DFT results

## hydroxylated (101) face of α-cristobalite SiO₂ with 4.9 OH nm⁻² present as single silanols, band of the O-H stretch of weakly hydrogen-bonded OH bonded to Si (the lower in wavenumber of 2 such; one mode per cell) at the reacting site after the step O-MoOCl3* + H → O-MoOCl2* + HCl (earlier: MoOCl4 binds at O-H and loses Cl as HCl), 1.6 nm² cell
PBEsol results
remark: such values missed their lab check in r2SCAN+rVV10; the product may have lower forms
ω_harm: 3455 cm^-1

## clean (0001) surface of ruthenium, band of the C-C stretch of CH bonded to two C and Ru (mixed with the bend of CH bonded to two C and Ru; the highest in wavenumber of 4 such; 4 modes per cell) at the reacting site after the step RuCp2 → C10H9Ru* + H* (RuCp2 dissociates at a C-H bond of a ring), 1.0 nm² cell
r2SCAN+rVV10 results
remark: such values missed their lab check in r2SCAN+rVV10; the product may have lower forms
intensity-weighted centroid of the harmonic frequencies: 1384 cm^-1
harmonic wavenumber ν̃ of the deuterated analogue (D instead of H): 1333 cm^-1

## 4H-SiC, Mg–P complex (MgSi–PC), 4H polytype, charge +1, nearly C3v symmetry, local vibrational mode: the 3rd highest of 3, mostly of atoms other than the defect's Mg, 2-fold degenerate, in a phonon gap
r2SCAN results
remark: its lab check passed, but had no case like this; the ground state's spin is unsure
harmonic vibrational wavenumber: 670 cm^-1
harmonic frequency calculated in the 96-atom host supercell with one k-point: 696 cm^-1

## β-Si₃N₄(0001) with 6.0 NH₂/nm² and 6.0 NH/nm², band of the symmetric Si-N stretch of NH bonded to two Si (mixed with the rock of SiH3 bonded to N; skeletal bend at SiH3 bonded to N; one mode per cell) at the reacting site after the step N-H* + SiH3(NiPr2) → N-SiH3* + HNiPr2, 1.5 nm² cell
rev-vdW-DF2 results
remark: such values missed their lab check in r2SCAN+rVV10; the product may have lower forms
ω_harm: 784 cm^-1

## hexagonal GaN, Ge–N complex (Ge_Ga–Nᵢ), charge +1, C1 but nearly Cs symmetry, local vibrational mode: the 3rd highest of 4, mostly of atoms other than the defect's N
RPBE at r2SCAN's lattice results
remark: may lie within the host's longitudinal optical band
harmonic vibrational wavenumber: 752 cm^-1

## Ge(111), with one H on each top Ge atom, band of the symmetric C-H stretch of CH3 bonded to Si (3 modes per cell) at the reacting site after the step Ge-H* + SiMe3(NMe2) → Ge-SiMe3* + HNMe2, 1.2 nm² cell
PBEsol results
remark: the product may have lower forms
intensity-weighted centroid of the harmonic frequencies: 2940 cm^-1

## Si(100)-(2×1):H,OH (one of each per dimer, OH at the same end of every dimer in a row), band of the bend of OH bonded to Si (mixed with the Si-O stretch of OH bonded to Si; motion of the slab's own bonds; the lower in wavenumber of 2 such; one mode per cell) at the reacting site before the step O-H* + O-MoO2Cl* → (O)2MoO2* + HCl (earlier: MoO2Cl2 binds at O-H and loses Cl as HCl), 1.2 nm² cell
rev-vdW-DF2 results
ω_harm: 874 cm^-1

## rhombohedral perovskite LaAlO₃, Mg–N complex (MgAl–NO), charge +4, C1 symmetry, local vibrational mode: the 3rd highest of 4 found about its light atoms, mostly of atoms other than the defect's N and Mg
RPBE at r2SCAN's lattice results
remark: its lab check passed, but had no case like this
harmonic vibrational wavenumber: 787 cm^-1

## clean (111) surface of rhodium, band of the antisymmetric Ti-Cl stretch of Cl bonded to Rh and Ti (one mode per cell) at the reacting site before the step TiCl3* → TiCl2* + Cl* (earlier: TiCl4 dissociates at its bond to Cl), 1.0 nm² cell
PBEsol results
remark: such values missed their lab check in r2SCAN+rVV10
ω_harm: 367 cm^-1

## bare Mo(110), band of the scissor of CH2 bonded to C and three Mo (one mode per cell) at the reacting site before the step Et* + H* → C2H6 (earlier: C2H6 dissociates at a bond to H), 1.1 nm² cell
r2SCAN+rVV10 results
remark: such values missed their lab check in r2SCAN+rVV10
ω_harm: 1322 cm^-1
harmonic wavenumber ν̃ of the deuterated analogue (D instead of H): 994 cm^-1

## cubic ZnSe, vacancy–H complex (Vac_Se–Hᵢ), charge -1, C2v symmetry, local vibrational mode: the 2nd highest of 3, a bend or wag of H across its bonds to Zn and Zn
r2SCAN results
remark: the cell may be too small
harmonic vibrational wavenumber: 672 cm^-1
harmonic frequency calculated in the 64-atom host supercell with one k-point: 667 cm^-1
harmonic vibrational frequency of the deuterated defect (H → D): 478 cm^-1

## mixed adlayer of H₂S, SH and H on sphalerite-structure ZnS(110), formed by adsorbing one molecule per top-layer Zn and dissociating a third of the molecules, band of the S-H stretch of weakly hydrogen-bonded SH bonded to three Zn (one mode per cell) at the reacting site before the step S-H* + HfCl4 → S-HfCl3* + HCl, 1.2 nm² cell
r2SCAN+rVV10 results
ω_harm: 2551 cm^-1
harmonic wavenumber ν̃ of the deuterated analogue (D instead of H): 1832 cm^-1

## hydroxylated (001) surface of monoclinic HfO₂ with 7.6 bridging OH groups per nm², loss peak (mostly the O-H stretch of weakly hydrogen-bonded OH bonded to two Hf) in the infrared difference spectrum (after less before, reacting groups only, field normal to the surface, 20 cm-1 line width) of the step O-H* + O-HfCl3* → (O)2HfCl2* + HCl (earlier: HfCl4 binds at O-H and loses Cl as HCl; one surface proton had also moved), 1.1 nm² cell
r2SCAN+rVV10 results
remark: such values missed their lab check in r2SCAN+rVV10; the product may have lower forms
ω_harm: 3731 cm^-1

## amorphous InGaZnO₄ surface carrying 6.9 × 10¹⁴ OH/cm², band of the O-H stretch of hydrogen-bonded OH bonded to two Zn (one mode per cell) at the reacting site before the step O-H* + O-AlCl2* → (O)2AlCl* + HCl (earlier: AlCl3 monomer binds at O-H and loses Cl as HCl), 1.2 nm² cell
r2SCAN+rVV10 results
remark: such values missed their lab check in r2SCAN+rVV10; one small patch, and a learned potential made the glass; other bonds also changed, which the equation doesn't show
ω_harm: 3651 cm^-1
harmonic wavenumber ν̃ of the deuterated analogue (D instead of H): 2658 cm^-1

## cubic Y2O3 in Ia-3, Si on Y's site next to interstitial O, charge +1, C1 symmetry, local vibrational mode: the 4th highest of 5
r2SCAN results
remark: its lab check passed, but had no case like this
harmonic vibrational wavenumber: 807 cm^-1
harmonic wavenumber for ²⁸Si → ³⁰Si isotopic substitution at the Si atom of the defect: 803 cm^-1

## cubic diamond (C), C–H complex (Cᵢ–Hᵢ), charge 0, Cs symmetry, local vibrational mode: the highest of 7, mainly a stretch of C-H
RPBE at r2SCAN's lattice results
harmonic vibrational wavenumber: 3707 cm^-1

## CaF₂ in No. 225, F–H complex (Fᵢ–Hᵢ), charge 0, C3v symmetry, local vibrational mode: the 2nd highest of 4, a bend or wag of H across its bond to F, 2-fold degenerate
r2SCAN results
harmonic vibrational wavenumber: 1161 cm^-1
harmonic vibrational frequency of the deuterated defect (H → D): 832 cm^-1

## hydroxylated h-La₂O₃(0001) (10.0 OH nm⁻²), gain peak (mostly the O-H stretch of weakly hydrogen-bonded OH bonded to three La) in the infrared difference spectrum (after less before, reacting groups only, field normal to the surface, 20 cm-1 line width) of the step O-H* + SiMe3(NMe2) → O-SiMe3* + HNMe2, 1.2 nm² cell
r2SCAN+rVV10 results
remark: such values missed their lab check in r2SCAN+rVV10; one of several forms of this termination; the product may have lower forms
ω_harm: 3784 cm^-1

## wurtzite AlN in No. 186, B–Si complex (BAl–SiAl), charge +1, C1 symmetry, local vibrational mode: the 4th highest of 4, mostly of atoms other than the defect's B and Si, in a phonon gap
r2SCAN results
remark: its lab check passed, but had no case like this
harmonic vibrational wavenumber: 593 cm^-1

## rutile SnO2 in P42/mnm, N on O's site next to Zn on Sn's site, charge +3, C1 symmetry, local vibrational mode: the 3rd highest of 3
HSE06 at r2SCAN's lattice results
remark: its lab check passed, but had no case like this; may lie within the host's longitudinal optical band
harmonic vibrational wavenumber: 843 cm^-1

## molybdenite (MoS₂) in No. 194, N–Ta complex (NS–TaMo), 2H polytype, at the measured lattice, charge -1, Cs symmetry, local vibrational mode: the highest of 3, mainly a stretch of Ta-N
PBEsol results
harmonic vibrational wavenumber: 593 cm^-1

## hydroxyl-covered (0001) face of alpha-Al₂O₃ with 15.3 bridged OH groups/nm², band of the rock of CH3 bonded to Si (the 3rd highest in wavenumber of 3 such; one mode per cell) at the reacting site after the step O-H* + O-SiMe2(NMe2)* → (O)2SiMe2* + HNMe2 (earlier: SiMe2(NMe2)2 binds at O-H and loses NMe2 as HNMe2), 1.4 nm² cell
rev-vdW-DF2 results
remark: such values missed their lab check in r2SCAN+rVV10; the product may have lower forms
ω_harm: 684 cm^-1

## zincite (ZnO), Ag–S complex (AgZn–SO), charge 0, nearly C3v symmetry, local vibrational mode: the 2nd highest of 3, in a phonon gap
RPBE at r2SCAN's lattice results
remark: its lab check passed, but had no case like this
harmonic vibrational wavenumber: 356 cm^-1

## zircon-type HfSiO₄, P–Si complex (PSi–SiHf), charge +1, Cs symmetry, local vibrational mode: the 2nd highest of 2
r2SCAN results
remark: its lab check passed, but had no case like this; the structure may be metastable in r2SCAN; may lie within the host's longitudinal optical band
harmonic vibrational wavenumber: 1144 cm^-1